Simulation summary

Q: What does r²SCAN+rVV10 give for the band of the Si-N stretch of NH bonded to Hf and Si (one mode per cell) at the reacting site after the step N-Hf(NH2)(NMe2)2* + NH3 → N-Hf(NH2)2(NMe2)* + HNMe2 (earlier: Hf(NMe2)4 binds at N-H and loses NMe2 as HNMe2, then NH3 replaces the grafted group's NMe2 with NH2, releasing HNMe2) on β-Si3N4(0001) functionalized with NH2 at 6.0/nm² and NH at 6.0/nm² (1.5 nm² cell) (remark: such values missed their lab check in r2SCAN+rVV10; the product may have lower forms)?
A: The band position (harmonic approximation) is 914 cm^-1.

Task: estimate the dielectric-dependent range-separated hybrid r²SCAN result for N on S's site beside N on S's site across the layer in free-standing monolayer 2H-MoS2 (remark: a charge is only barely stable; such values missed their lab check).
Answer: (0/+) donor level above the valence band 0.07 eV, (0/+) donor level below the conduction band 2.68 eV and Fermi-level position of the +1/0 charge-state transition, with the vacuum level as zero -6.59 eV